Relaxed structures from a DFT study of interstitial Ru in BiSbTe3 (P2/m)

They can include metastable forms and reference structures, such as a clean host or a free molecule. Learned potentials proposed many of the starting structures, and made any amorphous part.

A periodic cell (Bi20RuSb20Te60, charge -1, atomic moments summing to 0.8 μB), relaxed in r2SCAN+rVV10:
101
Lattice="10.0357 4.3389 -10.3972 -2.5098 13.0166 10.3928 12.5419 4.3389 10.384" pbc="T T T"
Te 7.597 4.294 -6.743
Te 11.235 6.471 -6.671
Te 6.372 6.493 -3.757
Te 13.889 6.526 -3.846
Te 9.972 4.327 -3.747
Te 9.984 8.659 -3.706
Bi 5.047 4.305 -2.061
Sb 8.805 6.471 -1.995
Sb 16.278 6.519 -2.046
Bi 12.563 8.622 -2.049
Sb 8.782 10.809 -2.001
Te 15.073 8.668 -0.071
Te 3.795 2.148 -0.009
Te 7.513 4.321 -0.047
Te 11.364 6.394 0
Te 3.776 6.482 -0.018
Te 7.554 8.643 -0.038
Te 11.312 10.805 -0.029
Te 18.813 10.821 0.002
Te 7.534 12.981 -0.021
Te 7.534 17.326 0.003
Sb 6.303 10.82 1.946
Sb 21.356 10.814 1.943
Sb 6.296 15.165 1.936
Bi 2.521 4.31 2.004
Sb 6.305 6.465 1.971
Bi 10.059 8.631 2.011
Bi 17.549 8.613 2.025
Sb 13.794 10.818 2.02
Bi 10.04 12.983 1.979
Bi 17.551 12.991 2.007
Sb 13.842 15.18 1.957
Bi 10.038 17.325 2
Bi 10.004 4.279 2.08
Bi 2.542 8.643 2.05
Sb 13.838 6.419 2.202
Te 5.113 12.962 3.648
Te 5.104 4.321 3.663
Te 1.208 6.463 3.749
Te 5.112 8.634 3.669
Te 8.732 10.805 3.691
Te 16.251 10.799 3.739
Te 12.626 13.005 3.651
Te 20.146 12.977 3.661
Te 8.724 15.14 3.706
Te 16.255 15.176 3.726
Te 12.626 17.332 3.656
Te 16.36 6.411 3.821
Te 8.716 6.519 3.769
Te 12.553 8.799 3.751
Te 15.03 8.556 6.619
Te 3.866 10.825 6.639
Te 11.35 10.852 6.631
Te 11.386 15.146 6.562
Te 3.864 15.156 6.621
Te 18.892 15.166 6.625
Te 7.477 4.348 6.703
Te 3.84 6.473 6.651
Te 11.329 6.552 6.682
Te -0.044 8.67 6.708
Te 7.499 8.704 6.701
Te 7.493 13.016 6.687
Te 15.009 12.988 6.66
Te 14.995 17.345 6.673
Bi 10.081 17.324 8.238
Sb 13.833 6.537 8.339
Bi 10.073 13.005 8.34
Bi 17.58 12.983 8.342
Bi 17.566 17.331 8.337
Bi 10.051 4.325 8.37
Bi 2.543 8.649 8.355
Bi 10.027 8.692 8.382
Sb -1.24 10.836 8.386
Sb 6.297 10.803 8.373
Sb 13.785 10.879 8.359
Bi 2.572 12.998 8.362
Sb 6.293 15.182 8.364
Sb 13.781 15.166 8.359
Sb 6.227 6.435 8.462
Te 12.628 12.895 10.269
Te 8.807 15.213 10.337
Te 12.541 17.329 10.312
Te 5.041 8.672 10.373
Te 12.566 8.658 10.389
Te 1.28 10.83 10.376
Te 8.792 10.863 10.412
Te 5.062 13.023 10.405
Te 16.302 15.149 10.364
Te 16.292 19.482 10.371
Ru 10.276 17.066 11.874
Sb 11.313 10.784 12.387
Bi 7.554 13.019 12.428
Sb 11.464 14.918 12.437
Sb 3.812 15.152 12.36
Bi 15.058 17.299 12.419
Te 10.089 12.943 14.15
Te 6.214 15.124 14.193
Te 13.814 15.15 14.228
Te 10.057 17.554 14.432
Te 8.858 15.183 17.026
Te 12.529 17.316 17.097

A periodic cell (Bi10RuSb10Te30, charge -1, atomic moments summing to 0.8 μB), relaxed in r2SCAN+rVV10 with forces of up to 0.11 eV/Å left:
51
Lattice="-7.5259 8.6777 0.0044 5.0161 4.3389 10.3884 2.5098 8.6777 -10.3928" pbc="T T T"
Sb 1.233 10.864 -8.352
Bi -2.52 13.055 -8.366
Te 0.084 8.641 -6.722
Te -0.054 12.816 -6.602
Te -3.817 15.156 -6.594
Te 3.699 10.92 -6.538
Te -1.202 6.466 -3.83
Te -1.253 10.841 -3.794
Te 2.394 8.68 -3.677
Te -5.144 12.996 -3.698
Te 2.364 13 -3.675
Te -1.257 15.127 -3.721
Bi -2.538 8.641 -2.164
Sb 1.179 6.447 -1.998
Sb 1.195 10.822 -1.978
Bi -2.561 12.963 -2.041
Bi 5.039 13.002 -2.019
Sb 1.228 15.117 -1.973
Bi -2.527 17.324 -2.011
Sb -6.331 10.878 -1.905
Te 7.474 13.01 -0.056
Te 0.027 13.092 -0.094
Te 0.032 4.305 -0.014
Te 3.721 6.486 -0.011
Te -3.697 6.606 0.033
Te -0.076 8.605 -0.039
Te -3.767 10.781 -0.012
Te 3.719 10.842 -0.021
Te 3.762 15.2 -0.012
Te -0.021 17.333 0
Ru -2.385 8.694 1.497
Bi 2.481 8.686 2.021
Sb 6.311 10.853 1.958
Sb -1.201 10.961 1.985
Bi 2.472 13.017 2.011
Sb -1.256 15.205 1.972
Bi 2.501 4.365 2.09
Bi -5.116 8.752 2.092
Sb -1.186 6.518 2.379
Te 5.1 8.675 3.638
Te -2.457 12.953 3.735
Te 1.177 15.187 3.724
Te 1.225 10.825 3.769
Te 1.448 6.541 3.929
Te -2.372 8.464 4.104
Te 3.806 6.524 6.651
Te -0.015 8.744 6.722
Te -3.714 10.83 6.661
Te -0.13 13.02 6.652
Bi 2.526 8.684 8.391
Sb -1.228 10.87 8.373

A periodic cell (Bi20RuSb20Te60, charge -1, atomic moments summing to 0.8 μB), relaxed in r2SCAN+rVV10:
101
Lattice="10.0357 4.3389 -10.3972 -2.5098 13.0166 10.3928 12.5419 4.3389 10.384" pbc="T T T"
Te 7.597 4.302 -6.721
Te 11.234 6.505 -6.63
Te 13.88 6.528 -3.769
Te 9.958 4.356 -3.713
Te 6.321 6.493 -3.723
Te 9.973 8.693 -3.685
Bi 5.033 4.337 -1.995
Sb 8.769 6.506 -1.993
Sb 16.288 6.486 -1.988
Bi 12.574 8.692 -2.047
Sb 8.788 10.866 -1.985
Te 3.779 2.169 0.035
Te 7.552 4.336 -0.006
Te 3.748 6.498 0.018
Te 11.309 6.506 -0.023
Te 7.534 8.67 -0.007
Te 15.069 8.687 -0.016
Te 11.302 10.854 -0.016
Te 7.537 13.018 -0.01
Bi 10.043 4.332 2.029
Sb 6.298 6.518 1.982
Sb 13.816 6.516 1.987
Bi 10.033 8.68 1.999
Bi 17.553 8.682 2.003
Sb 21.32 10.849 2.015
Sb 6.296 10.86 1.96
Sb 13.832 10.855 1.966
Bi 10.03 13.032 2.006
Bi 17.585 13.045 2.043
Sb 6.289 15.189 1.967
Sb 13.846 15.193 1.991
Bi 10.028 17.371 2.02
Bi 2.509 4.359 2.071
Bi 2.5 8.693 2.053
Te 5.114 4.332 3.692
Te 8.739 6.51 3.724
Te 16.245 6.503 3.74
Te 5.105 8.681 3.665
Te 12.628 8.667 3.657
Te 8.722 10.843 3.72
Te 16.248 10.856 3.719
Te 5.076 13.002 3.66
Te 12.627 13.013 3.664
Te 8.715 15.179 3.737
Te 12.63 17.361 3.678
Te 20.034 12.79 3.82
Te 16.263 15.178 3.788
Te 1.388 6.539 3.893
Te 11.389 10.834 6.575
Te 3.817 15.205 6.641
Te 11.372 15.229 6.559
Te 7.515 4.445 6.671
Te 3.886 6.531 6.661
Te 11.373 6.554 6.674
Te -0.004 8.687 6.734
Te 7.484 8.73 6.717
Te 14.995 8.681 6.727
Te 3.87 10.864 6.659
Te 7.445 13.038 6.652
Te 14.987 13.025 6.696
Te 18.86 15.144 6.675
Te 14.999 17.379 6.692
Bi 10.068 13.034 8.227
Bi 10.036 4.359 8.344
Bi 10.041 17.362 8.32
Sb 6.307 6.512 8.389
Bi 2.572 8.7 8.395
Bi 10.072 8.714 8.373
Sb 13.769 10.832 8.39
Sb -1.243 10.905 8.382
Sb 6.294 10.886 8.408
Bi 2.519 13.034 8.356
Bi 17.541 12.996 8.389
Sb 6.267 15.188 8.383
Sb 13.765 15.193 8.374
Bi 17.571 17.365 8.358
Sb 13.768 6.563 8.467
Te 4.979 13.036 10.349
Te 12.508 13.016 10.346
Te 8.81 15.158 10.338
Te 12.598 17.459 10.265
Te 8.807 6.538 10.409
Te 5.057 8.704 10.41
Te 12.567 8.672 10.379
Te 1.273 10.862 10.395
Te 8.866 10.948 10.421
Te -2.49 13.011 10.397
Te 16.285 15.187 10.375
Te 16.31 19.531 10.379
Ru 10.184 13.097 11.894
Bi 7.448 13.056 12.446
Sb 3.789 15.196 12.397
Sb 11.374 15.322 12.387
Bi 15.038 17.346 12.421
Sb 11.327 10.856 12.741
Te 10.077 17.366 14.115
Te 6.213 15.247 14.193
Te 13.758 15.167 14.188
Te 10.119 12.785 14.487
Te 8.835 15.203 17.033
Te 12.453 17.357 17.083

A periodic cell (Bi10RuSb10Te30, charge +1, atomic moments summing to 0.8 μB), relaxed in r2SCAN+rVV10:
51
Lattice="-7.5259 8.6777 0.0044 5.0161 4.3389 10.3884 2.5098 8.6777 -10.3928" pbc="T T T"
Sb 1.242 10.79 -8.443
Bi -2.472 13.059 -8.332
Te 0.099 8.709 -6.695
Te 0.132 12.93 -6.723
Te 3.744 10.804 -6.561
Te -3.76 15.207 -6.525
Ru -2.497 17.351 -5.309
Te -1.182 6.522 -3.787
Te 2.655 8.679 -3.826
Te -1.174 10.864 -3.769
Te -1.28 15.311 -3.814
Te -1.299 19.43 -3.824
Te -5.128 12.97 -3.722
Te 2.377 13.113 -3.697
Sb -6.31 10.773 -2.055
Bi -2.552 12.979 -2.06
Bi 4.996 13 -2.053
Sb 1.285 6.44 -2.03
Bi -2.444 8.679 -2.02
Sb 1.256 10.943 -2.014
Sb 1.267 15.247 -2.002
Bi -2.496 17.343 -1.923
Te -3.783 6.493 -0.088
Te -0.033 21.658 -0.065
Te 0.015 4.447 -0.017
Te 0.006 8.673 -0.013
Te -3.76 10.874 -0.03
Te 0.003 12.893 -0.022
Te -3.763 15.148 0.029
Te 3.768 15.179 -0.024
Te 3.783 10.877 0.074
Te 0.038 17.381 0.064
Sb -1.244 6.422 1.965
Bi 2.454 8.683 2.014
Sb -1.283 10.905 1.989
Sb 6.281 10.913 1.959
Sb -1.223 15.253 2.045
Bi 2.551 4.353 2.069
Bi -5.032 8.707 2.065
Bi 2.477 13.02 2.059
Te 1.179 6.494 3.746
Te 5.11 8.673 3.671
Te -2.397 13.031 3.721
Te -2.551 8.648 3.792
Te 1.189 10.841 3.771
Te 1.224 15.216 3.777
Te 3.8 6.468 6.592
Te -0.079 8.656 6.679
Te -0.089 13.012 6.709
Bi 2.545 8.684 8.331
Sb -1.247 10.781 8.41

A periodic cell (Bi20RuSb20Te60, charge +1, atomic moments summing to 0.8 μB), relaxed in r2SCAN+rVV10:
101
Lattice="10.0357 4.3389 -10.3972 -2.5098 13.0166 10.3928 12.5419 4.3389 10.384" pbc="T T T"
Te 7.59 4.308 -6.68
Te 11.219 6.493 -6.639
Te 13.894 6.535 -3.767
Te 9.984 4.375 -3.673
Te 6.33 6.541 -3.733
Te 9.958 8.707 -3.669
Bi 5.026 4.35 -2.013
Sb 8.755 6.522 -1.964
Sb 16.335 6.607 -2.041
Bi 12.553 8.678 -2.049
Sb 8.795 10.889 -1.985
Te 15.098 8.641 -0.076
Te 3.782 2.18 0.045
Te 7.533 4.338 0.007
Te 3.762 6.532 0.002
Te 11.291 6.494 0.014
Te 7.518 8.687 0.012
Te 11.269 10.835 -0.027
Te 18.814 10.842 0.002
Te 11.284 15.188 0.007
Te 7.514 17.33 0.017
Te 7.569 13.01 0.059
Bi 10.046 4.32 2.027
Sb 6.293 6.5 1.983
Sb 13.824 6.517 1.984
Bi 10.024 8.669 2.034
Sb 6.282 10.821 2.037
Sb 21.35 10.791 1.974
Sb 13.812 10.889 2.036
Bi 17.58 13.037 2.029
Sb 6.284 15.161 2.024
Sb 13.801 15.246 1.986
Bi 10.004 17.35 2.028
Bi 2.499 4.342 2.059
Bi 2.473 8.667 2.075
Bi 17.557 8.681 2.061
Bi 10.015 13.006 2.06
Te 5.091 4.317 3.684
Te 8.721 6.481 3.749
Te 5.074 8.647 3.703
Te 12.614 8.678 3.68
Te 5.085 12.993 3.727
Te 12.638 13.018 3.683
Te 20.145 12.983 3.696
Te 12.602 17.349 3.701
Te 1.156 6.482 3.783
Te 16.238 6.518 3.768
Te 8.725 10.824 3.775
Te 16.248 10.878 3.761
Te 8.721 15.173 3.771
Te 16.281 15.219 3.846
Te 11.347 6.477 6.641
Te 11.351 10.839 6.643
Te 3.822 15.209 6.644
Te 11.385 15.188 6.643
Te 18.783 15.319 6.577
Te 15.219 17.35 6.608
Te 7.447 4.395 6.71
Te 3.83 6.529 6.66
Te -0.044 8.691 6.718
Te 7.461 8.708 6.707
Te 14.977 8.672 6.722
Te 3.825 10.864 6.65
Te 7.459 13.042 6.695
Te 14.972 12.969 6.723
Bi 10.036 13.021 8.338
Bi 10.018 4.321 8.365
Sb 13.768 6.462 8.361
Sb 6.243 6.567 8.434
Bi 2.541 8.686 8.39
Bi 10.026 8.69 8.37
Sb -1.258 10.798 8.408
Sb 13.765 10.825 8.423
Sb 6.258 10.872 8.395
Bi 2.54 13.03 8.375
Bi 17.551 13.043 8.367
Sb 13.795 15.079 8.416
Sb 6.265 15.217 8.381
Bi 10.064 17.357 8.373
Bi 17.558 17.348 8.502
Te 12.562 13.061 10.338
Te 5.029 8.705 10.402
Te 8.789 10.846 10.371
Te 4.991 13.023 10.368
Te 8.792 15.203 10.36
Te 16.288 19.542 10.438
Te 12.491 8.702 10.478
Te 16.293 15.16 10.452
Te 12.532 17.318 10.451
Sb 11.246 10.764 12.424
Sb 3.741 15.148 12.386
Sb 11.285 15.289 12.367
Bi 7.513 13.036 12.467
Bi 15.047 17.354 12.467
Te 10.105 17.381 14.079
Te 9.965 13.026 14.2
Te 13.701 15.188 14.158
Te 6.24 15.154 14.255
Ru 7.502 13.022 15.474
Te 8.745 15.068 16.983
Te 12.442 17.353 17.108

A periodic cell (Bi10RuSb10Te30, charge +1, atomic moments summing to 0.8 μB), relaxed in r2SCAN+rVV10 with forces of up to 0.15 eV/Å left:
51
Lattice="-7.5259 8.6777 0.0044 5.0161 4.3389 10.3884 2.5098 8.6777 -10.3928" pbc="T T T"
Te 2.515 8.729 -10.317
Sb 1.337 10.843 -8.422
Bi -2.48 13.018 -8.153
Te 0.133 8.68 -6.653
Te 3.763 10.831 -6.617
Te 0.169 13.058 -6.615
Te -3.749 15.248 -6.497
Te -1.132 6.501 -3.805
Te 2.524 12.985 -3.755
Te -1.199 15.19 -3.808
Te 2.473 8.657 -3.653
Te -1.17 10.774 -3.726
Te -5.072 13.014 -3.683
Sb 1.186 14.963 -2.2
Sb 1.268 6.468 -1.974
Bi -2.485 8.567 -2.029
Sb 1.271 10.741 -1.969
Sb -6.214 10.767 -2.013
Bi -2.5 12.937 -2.024
Bi 5.095 12.964 -2.045
Bi -2.453 17.334 -1.965
Ru 2.363 17.08 -1.29
Te -3.844 6.323 -0.053
Te 0.134 13.136 -0.105
Te 0.062 8.693 -0.033
Te -3.694 10.818 -0.015
Te 3.858 10.84 0.025
Te -3.681 15.143 0.03
Te 0.058 4.321 0.052
Te 3.829 15.214 0.078
Te 0.059 17.362 0.124
Bi 2.538 4.323 2.013
Sb -1.2 6.423 2.004
Bi 2.551 8.678 2.002
Sb -1.183 10.875 2.031
Sb -1.184 15.166 2.018
Bi -5.036 8.652 2.061
Sb 6.331 10.887 2.05
Bi 2.562 13.042 2.073
Te -2.349 8.752 3.635
Te 1.231 6.499 3.72
Te 5.155 8.639 3.685
Te -2.379 12.975 3.719
Te 1.289 10.83 3.76
Te 1.262 15.133 3.846
Te -0.036 8.779 6.461
Te 3.9 6.389 6.556
Te -3.785 10.785 6.579
Te -0.008 13.058 6.659
Bi 2.643 8.559 8.237
Sb -1.298 10.761 8.29

A periodic cell (Bi10RuSb10Te30, charge +1, atomic moments summing to 0.8 μB), relaxed in r2SCAN+rVV10 with forces of up to 0.15 eV/Å left:
51
Lattice="-7.5259 8.6777 0.0044 5.0161 4.3389 10.3884 2.5098 8.6777 -10.3928" pbc="T T T"
Sb 1.283 10.835 -8.456
Bi -2.45 13.066 -8.409
Te 0.095 8.654 -6.769
Te 0.109 12.967 -6.744
Te -3.803 15.211 -6.697
Te 3.671 10.807 -6.612
Te -1.218 10.767 -3.915
Te -1.213 15.2 -3.86
Te -1.209 6.507 -3.813
Te 2.429 8.638 -3.782
Te -5.131 12.955 -3.787
Te 2.425 13.023 -3.735
Bi -2.491 13.002 -2.213
Bi -2.443 8.69 -2.094
Sb 1.24 10.777 -2.112
Sb 1.243 15.17 -2.059
Bi -2.522 17.312 -2.118
Sb 1.203 6.489 -2.005
Sb -6.275 10.913 -2.033
Bi 5.048 12.988 -2.046
Te 0.051 12.967 -0.156
Te 0.007 4.326 -0.082
Te 0.027 8.611 -0.11
Te 3.727 10.835 -0.073
Te -3.806 15.161 -0.127
Te 3.752 15.196 -0.068
Te -3.785 6.51 -0.022
Te -3.637 11 0.038
Te -0.067 17.228 0.036
Te 0.003 21.634 -0.008
Ru -2.259 13.319 1.177
Sb 6.298 10.928 1.911
Bi 2.51 13.014 1.934
Sb -1.269 6.555 1.977
Bi -4.987 8.726 2.045
Bi 2.47 8.719 2
Sb -1.207 10.938 2.084
Sb -1.113 15.426 2.073
Bi 2.425 4.385 2.155
Te -2.466 8.536 3.721
Te 5.06 8.669 3.684
Te 1.228 15.158 3.741
Te 1.166 6.588 3.774
Te 1.305 10.896 3.767
Te -2.468 12.869 3.837
Te 3.845 6.499 6.634
Te -0.068 8.692 6.617
Te -3.738 10.85 6.566
Te -0.1 12.932 6.693
Bi 2.526 8.672 8.336
Sb -1.259 10.812 8.274

A periodic cell (Bi10RuSb10Te30, charge +3, atomic moments summing to 0.7 μB), relaxed in r2SCAN+rVV10:
51
Lattice="-7.5259 8.6777 0.0044 5.0161 4.3389 10.3884 2.5098 8.6777 -10.3928" pbc="T T T"
Sb 1.265 10.73 -8.37
Bi -2.44 13.035 -8.335
Te 0.072 8.675 -6.68
Te 0.148 12.912 -6.706
Te -3.732 15.216 -6.556
Te 3.76 10.792 -6.484
Ru -2.495 17.362 -5.317
Te -1.305 15.321 -3.861
Te -1.168 6.519 -3.798
Te 2.661 8.702 -3.802
Te -1.176 10.892 -3.768
Te -1.318 19.417 -3.813
Te -5.141 12.962 -3.733
Te 2.359 13.135 -3.708
Sb -6.317 10.735 -2.1
Bi 4.964 13.017 -2.056
Sb 1.247 15.308 -2.065
Sb 1.266 6.416 -2.02
Bi -2.422 8.67 -2.049
Sb 1.231 10.963 -2.017
Bi -2.598 12.972 -2.037
Bi -2.503 17.346 -1.898
Te -3.79 6.5 -0.099
Te -3.742 10.884 -0.067
Te 7.489 12.983 -0.066
Te 0.022 4.445 -0.02
Te 0.003 8.676 -0.012
Te -0.001 12.908 -0.023
Te 3.77 15.18 -0.028
Te 3.745 6.459 0.06
Te 3.785 10.869 0.09
Te 0.044 17.377 0.062
Sb -1.218 6.398 1.977
Bi -5.012 8.699 2.028
Bi 2.436 8.684 2.035
Sb -1.258 10.932 1.98
Sb 6.256 10.91 1.96
Bi 2.595 4.351 2.054
Bi 2.449 13.019 2.058
Sb -1.22 15.284 2.089
Te 1.18 6.464 3.746
Te 5.094 8.69 3.695
Te -2.389 13.041 3.731
Te -2.555 8.641 3.772
Te 1.176 10.84 3.775
Te 1.234 15.225 3.792
Te 3.783 6.463 6.576
Te -0.054 8.694 6.661
Te -0.077 12.99 6.683
Bi 2.573 8.685 8.329
Sb -1.231 10.782 8.412

A periodic cell (Bi10RuSb10Te30, charge +4), relaxed in HSE06:
51
Lattice="-7.5259 8.6777 0.0044 5.0161 4.3389 10.3884 2.5098 8.6777 -10.3928" pbc="T T T"
Te 2.483 8.698 -10.32
Sb 1.232 10.847 -8.36
Bi -2.493 13.096 -8.316
Te 0.061 8.675 -6.723
Te 3.68 10.828 -6.664
Te 0.122 13.051 -6.679
Te -3.829 15.189 -6.656
Te -1.116 6.538 -3.837
Te -1.208 10.808 -3.83
Te -1.241 15.094 -3.813
Te 2.459 8.69 -3.729
Te -5.144 12.993 -3.735
Te 2.415 12.984 -3.721
Bi -2.552 12.899 -2.174
Bi -2.481 8.604 -2.15
Bi 5.01 13.121 -2.113
Bi -2.464 17.247 -2.096
Sb 1.304 6.565 -1.997
Sb 1.294 10.773 -2.006
Sb 1.135 14.97 -2.002
Sb -6.347 10.995 -1.937
Te 0.013 4.327 -0.08
Te 3.778 6.568 -0.053
Te -0.017 8.63 -0.117
Te -3.789 10.82 -0.055
Te 0.031 13.063 -0.126
Te 3.784 15.109 -0.066
Te -3.777 6.515 0.008
Te 3.754 10.834 -0.048
Te -0.027 17.295 0.076
Bi 2.527 8.597 1.93
Bi -5.112 8.701 1.943
Bi 2.505 13.12 1.949
Bi 2.487 4.212 2.011
Sb 6.247 10.88 1.992
Sb -1.112 15.326 2.022
Sb -1.152 6.568 2.146
Sb -1.209 10.89 2.217
Te 1.262 6.445 3.739
Te 5.088 8.651 3.651
Te -2.422 8.693 3.778
Te 1.256 10.834 3.815
Te -2.414 12.961 3.818
Te 1.255 15.21 3.769
Ru -1.184 10.832 5.001
Te -3.496 10.846 6.548
Te 3.762 6.6 6.58
Te -0.198 8.919 6.624
Te -0.234 12.819 6.635
Bi 2.499 8.8 8.161
Sb -1.233 10.856 8.533

A periodic cell (Bi10RuSb10Te30, charge +3, net moment 1 μB), relaxed in HSE06:
51
Lattice="-7.5259 8.6777 0.0044 5.0161 4.3389 10.3884 2.5098 8.6777 -10.3928" pbc="T T T"
Te 2.478 8.691 -10.316
Sb 1.224 10.826 -8.374
Bi -2.493 13.085 -8.327
Te 0.058 8.66 -6.727
Te 3.672 10.825 -6.663
Te 0.11 13.031 -6.693
Te -3.83 15.176 -6.656
Te -1.14 6.513 -3.811
Te -1.223 10.79 -3.795
Te -1.253 15.063 -3.79
Te 2.442 8.673 -3.719
Te -5.15 12.972 -3.719
Te 2.403 12.978 -3.703
Bi -2.49 8.588 -2.123
Bi -2.573 12.883 -2.134
Bi 5.004 13.098 -2.09
Bi -2.479 17.229 -2.086
Sb 1.278 6.551 -1.982
Sb 1.284 10.766 -2.006
Sb 1.112 14.957 -1.985
Sb -6.361 10.974 -1.94
Te 0.004 4.312 -0.074
Te -0.026 8.62 -0.118
Te 0.02 13.043 -0.106
Te 3.775 15.098 -0.053
Te -3.781 6.506 0.019
Te 3.757 6.552 -0.048
Te -3.794 10.8 -0.041
Te 3.752 10.821 -0.041
Te -0.044 17.268 0.075
Bi 2.519 8.588 1.943
Bi 2.485 4.206 2.006
Bi -5.104 8.692 1.968
Sb 6.24 10.871 1.985
Bi 2.491 13.1 1.955
Sb -1.124 15.319 2.007
Sb -1.164 6.543 2.117
Sb -1.228 10.871 2.225
Te 5.083 8.649 3.647
Te 1.249 6.434 3.73
Te -2.428 8.656 3.786
Te 1.24 10.826 3.82
Te -2.422 12.94 3.805
Te 1.239 15.205 3.754
Ru -1.209 10.811 5.012
Te 3.751 6.584 6.608
Te -0.217 8.903 6.642
Te -3.515 10.818 6.565
Te -0.249 12.795 6.653
Bi 2.473 8.781 8.193
Sb -1.256 10.849 8.545

A periodic cell (Bi10RuSb10Te30, charge +2), relaxed in HSE06:
51
Lattice="-7.5259 8.6777 0.0044 5.0161 4.3389 10.3884 2.5098 8.6777 -10.3928" pbc="T T T"
Te 2.481 8.701 -10.32
Sb 1.229 10.818 -8.397
Bi -2.482 13.086 -8.348
Te 0.065 8.659 -6.741
Te 3.676 10.836 -6.674
Te 0.106 13.028 -6.712
Te -3.82 15.179 -6.669
Te -1.149 6.506 -3.795
Te -1.229 10.786 -3.77
Te -1.255 15.044 -3.775
Te 2.438 8.672 -3.714
Te -5.146 12.971 -3.707
Te 2.4 12.985 -3.696
Bi -2.493 8.586 -2.111
Bi -2.582 12.885 -2.104
Bi 5.008 13.091 -2.085
Bi -2.478 17.227 -2.083
Sb 1.265 6.552 -1.974
Sb 1.283 10.769 -2.004
Sb 1.103 14.955 -1.977
Sb -6.364 10.974 -1.936
Te 0.008 4.313 -0.072
Te 3.751 6.553 -0.051
Te -0.024 8.631 -0.122
Te 0.02 13.039 -0.095
Te 3.776 15.102 -0.055
Te -3.774 6.513 0.025
Te -3.793 10.795 -0.035
Te 3.758 10.822 -0.043
Te -0.046 17.259 0.065
Bi 2.516 8.595 1.943
Bi 2.498 4.215 1.999
Bi -5.083 8.697 1.974
Sb 6.246 10.871 1.974
Bi 2.488 13.095 1.95
Sb -1.122 15.324 1.99
Sb -1.166 6.535 2.098
Sb -1.23 10.866 2.227
Te 5.089 8.661 3.634
Te 1.252 6.441 3.719
Te 1.237 15.215 3.731
Te -2.428 8.636 3.789
Te 1.241 10.837 3.817
Te -2.417 12.936 3.783
Ru -1.218 10.807 5.014
Te 3.752 6.587 6.625
Te -3.517 10.806 6.573
Te -0.222 8.905 6.651
Te -0.252 12.788 6.66
Bi 2.459 8.777 8.214
Sb -1.264 10.857 8.552

A periodic cell (Bi10RuSb10Te30, charge +1, net moment 1 μB), relaxed in HSE06:
51
Lattice="-7.5259 8.6777 0.0044 5.0161 4.3389 10.3884 2.5098 8.6777 -10.3928" pbc="T T T"
Te 2.496 8.69 -10.34
Sb 1.248 10.816 -8.395
Bi -2.513 13.065 -8.362
Te 0.074 8.653 -6.756
Te 3.696 10.852 -6.68
Te 0.095 13.019 -6.729
Te -3.818 15.173 -6.678
Te -1.166 6.484 -3.775
Te -1.227 10.79 -3.75
Te -1.236 15.066 -3.77
Te 2.429 8.679 -3.694
Te -5.127 12.976 -3.692
Te 2.41 12.994 -3.691
Bi -2.526 8.579 -2.118
Bi -2.555 12.912 -2.09
Bi 5.029 13.071 -2.087
Bi -2.46 17.255 -2.089
Sb 1.248 6.556 -1.975
Sb 1.262 10.79 -1.979
Sb 1.162 15.025 -2
Sb -6.332 10.938 -1.937
Te 0.002 4.3 -0.082
Te -0.026 8.638 -0.111
Te 0.016 13.035 -0.071
Te 3.773 15.084 -0.062
Te -3.776 6.506 0.021
Te 3.76 6.554 -0.032
Te -3.795 10.802 -0.032
Te 3.759 10.822 -0.038
Te -0.035 17.286 0.036
Bi 2.49 8.619 1.936
Bi 2.479 4.278 1.953
Bi -5.063 8.707 1.987
Sb 6.256 10.856 1.953
Bi 2.462 13.076 1.968
Sb -1.191 15.269 2.017
Sb -1.196 6.564 2.099
Sb -1.246 10.913 2.255
Te 5.08 8.662 3.631
Te 1.231 6.458 3.708
Te 1.211 15.199 3.735
Te -2.446 8.61 3.833
Te 1.259 10.826 3.837
Te -2.468 13.009 3.762
Ru -1.217 10.784 4.973
Te -3.527 10.789 6.548
Te 3.769 6.566 6.633
Te -0.222 12.808 6.626
Te -0.17 8.845 6.659
Bi 2.48 8.717 8.274
Sb -1.256 10.825 8.513

A periodic cell (Bi10RuSb10Te30, net moment 2 μB), relaxed in HSE06:
51
Lattice="-7.5259 8.6777 0.0044 5.0161 4.3389 10.3884 2.5098 8.6777 -10.3928" pbc="T T T"
Te 2.488 8.702 -10.352
Sb 1.257 10.846 -8.417
Bi -2.501 13.055 -8.376
Te 0.087 8.681 -6.754
Te 3.688 10.858 -6.679
Te 0.102 13.026 -6.729
Te -3.82 15.185 -6.662
Te -1.147 6.52 -3.737
Te 2.427 8.687 -3.676
Te -1.218 10.822 -3.736
Te -5.118 12.99 -3.685
Te 2.41 13.006 -3.674
Te -1.236 15.105 -3.744
Bi -2.512 8.632 -2.07
Bi -2.559 12.952 -2.057
Bi 5.039 13.035 -2.067
Bi -2.469 17.305 -2.07
Sb 1.256 10.805 -1.98
Sb -6.284 10.89 -1.966
Sb 1.173 15.041 -1.961
Sb 1.244 6.552 -1.945
Te 0.005 4.328 -0.052
Te 0.007 8.655 -0.075
Te 0.028 13.055 -0.069
Te 3.755 15.167 -0.051
Te -3.773 6.52 0.013
Te -3.796 10.826 -0.009
Te 3.763 10.84 -0.023
Te -3.738 15.207 0.005
Te -0.022 17.318 0.035
Bi 2.474 4.315 1.969
Bi -5.057 8.701 2.014
Bi 2.499 8.673 1.966
Sb 6.277 10.875 1.975
Bi 2.487 13.06 1.979
Sb -1.197 15.269 2.021
Sb -1.217 6.56 2.084
Sb -1.241 10.897 2.31
Te 1.212 6.502 3.716
Te 5.101 8.677 3.65
Te 1.229 15.199 3.733
Te -2.483 8.594 3.824
Te 1.359 10.852 3.848
Te -2.466 13.04 3.779
Ru -1.18 10.777 4.928
Te 3.782 6.544 6.646
Te -3.597 10.825 6.583
Te -0.152 8.859 6.652
Te -0.161 12.895 6.665
Bi 2.5 8.704 8.297
Sb -1.244 10.843 8.468
